First-principles data

When CrAsS4 in C2/m, no. 12 is calculated with rVV10, the volume is 19.6 Å³ per atom.